Calculated properties

With MACE-MPA-0 (machine-learned potential), we obtain for LiBSe2 (space group R3m) a lowest zone-center optical phonon frequency (negative if imaginary) of 73.80 cm-1.